Calculated properties

At the DFT-r2SCAN level, C substituting for B in c-BN (net charge +1 e) (remark: such values missed their lab check, which had only other elements) shows a B 1s ΔBE (initial state, defective minus perfect crystal, 11-atom average at 2.6 Å from the defect center) of 0.80 eV.